According to MS1, thortveitite-type In₂Si₂O₇ has a calculated band-gap energy of 3.43 eV.